Simulation summary

According to ωB97M-V//ωB97X-D3(BJ), the gas-phase dissociation BCl(NMe2)2 → B(NMe2)2 + Cl (remark: not checked against measurements) has an energy required to break the bond at T = 0 K of 5.32 eV.
At the PBE0-D3(BJ)//ωB97X-D3(BJ) level, the gas-phase dissociation CoO(OH) → CoO + OH (remark: not checked against measurements) shows an energy required to break the bond at T = 0 K of 3.92 eV.
At the B2GP-PLYP-D3(BJ)//ωB97X-D3(BJ) level, the gas-phase dissociation TaCl4(acac) → TaCl3(acac) + Cl (acac: acetylacetonato) (remark: not checked against measurements) shows an energy required to break the bond at T = 0 K of 3.80 eV.
According to ωB97M-V//ωB97X-D3(BJ), the gas-phase dissociation Ni(CO)2(NCMe) → Ni(CO)(NCMe) + CO (NCMe: acetonitrile) (remark: not checked against measurements) has an energy required to break the bond at T = 0 K of 1.05 eV.
At the r2SCAN-D4//ωB97X-D3(BJ) level, the CF<sub>2</sub> + Cl channel of gas-phase CF<sub>2</sub>Cl dissociation (remark: not checked against measurements) shows an energy required to break the bond at T = 0 K of 2.46 eV.
At the r2SCAN-D4//ωB97X-D3(BJ) level, the GeH<sub>2</sub> + I channel of gas-phase GeH<sub>2</sub>I dissociation (remark: not checked against measurements) shows an energy required to break the bond at T = 0 K of 2.10 eV.
According to PBE0-D3(BJ)//ωB97X-D3(BJ), the gas-phase dissociation InCl(NEtMe) → In(NEtMe) + Cl (remark: not checked against measurements) has an energy required to break the bond at T = 0 K of 2.52 eV.
According to PBE0-D3(BJ)//ωB97X-D3(BJ), the gas-phase dissociation MoO2(OMe) → MoO(OMe) + O (remark: not checked against measurements) has an energy required to break the bond at T = 0 K of 6.11 eV.
At the B2GP-PLYP-D3(BJ)//ωB97X-D3(BJ) level, the gas-phase dissociation SiF2(NEtMe) → SiF2 + NEtMe (remark: not checked against measurements) shows an energy required to break the bond at T = 0 K of 2.08 eV.
At the PBE0-D3(BJ)//ωB97X-D3(BJ) level, the gas-phase dissociation ZnMe(OiPr) → ZnMe + OiPr (remark: not checked against measurements) shows an energy required to break the bond at T = 0 K of 3.62 eV.
At the PBE0-D3(BJ)//ωB97X-D3(BJ) level, the gas-phase dissociation GaH2(OSiMe3) → GaH(OSiMe3) + H (remark: not checked against measurements) shows an energy required to break the bond at T = 0 K of 3.18 eV.
According to PBE0-D3(BJ)//ωB97X-D3(BJ), the gas-phase dissociation Ta(NEt2) → Ta + NEt2 (remark: not checked against measurements; an atom's spin-orbit lowering may be too small) has an energy required to break the bond at T = 0 K of 3.53 eV.
At the CCSD(T)//ωB97X-D3(BJ) level, the gas-phase dissociation AlMe2(OMe) → AlMe(OMe) + CH3 (remark: not checked against measurements) shows an energy required to break the bond at T = 0 K of 3.53 eV.
According to B2GP-PLYP-D3(BJ)//ωB97X-D3(BJ), the gas-phase dissociation TeH(NHMe) → Te(NHMe) + H (remark: not checked against measurements) has an energy required to break the bond at T = 0 K of 2.45 eV.
According to ωB97M-V//ωB97X-D3(BJ), the gas-phase dissociation SiMe2(NEt2) → SiMe2 + NEt2 (remark: not checked against measurements) has an energy required to break the bond at T = 0 K of 2.73 eV.
At the r2SCAN-D4//ωB97X-D3(BJ) level, the gas-phase dissociation MeCpH → C6H7 (SMILES [CH2]C1=CC=CC1) + H (parent molecule: 1-methylcyclopentadiene) (remark: not checked against measurements) shows an energy required to break the bond at T = 0 K of 3.17 eV.
According to ωB97M-V//ωB97X-D3(BJ), the gas-phase dissociation SiMe2(OSiMe3) → SiMe2 + OSiMe3 (remark: not checked against measurements) has an energy required to break the bond at T = 0 K of 4.41 eV.
According to B2GP-PLYP-D3(BJ)//ωB97X-D3(BJ), the gas-phase dissociation AlEtCl2 → AlCl2 + C2H5 (remark: not checked against measurements) has an energy required to break the bond at T = 0 K of 3.27 eV.
According to r2SCAN-D4//ωB97X-D3(BJ), the gas-phase dissociation CH2FCH2F → CH2FCH2 + F (parent molecule: 1,2-difluoroethane) (remark: not checked against measurements) has an energy required to break the bond at T = 0 K of 4.59 eV.
According to PBE0-D3(BJ)//ωB97X-D3(BJ), the gas-phase dissociation Si(OMe)3(OtBu) → Si(OMe)3 + OtBu (remark: not checked against measurements) has an energy required to break the bond at T = 0 K of 5.14 eV.
At the PBE0-D3(BJ)//ωB97X-D3(BJ) level, the gas-phase dissociation Rh(acac)(cod) → Rh(acac) + cod (acac: acetylacetonato, cod: 1,5-cyclooctadiene) (remark: not checked against measurements; a ground state's spin is unsure) shows an energy required to break the bond at T = 0 K of 3.83 eV.
At the r2SCAN-D4//ωB97X-D3(BJ) level, the gas-phase dissociation PH(SiH3) → P(SiH3) + H (remark: not checked against measurements) shows an energy required to break the bond at T = 0 K of 3.22 eV.
At the ωB97M-V//ωB97X-D3(BJ) level, the gas-phase dissociation SMe → CH3 + S (parent molecule: methanethiyl radical) (remark: not checked against measurements) shows an energy required to break the bond at T = 0 K of 3.18 eV.
According to ωB97M-V//ωB97X-D3(BJ), W(CO)<sub>5</sub>(g) dissociating to W(CO)<sub>4</sub>(g) and CO(g) (remark: not checked against measurements) has an energy required to break the bond at T = 0 K of 1.82 eV.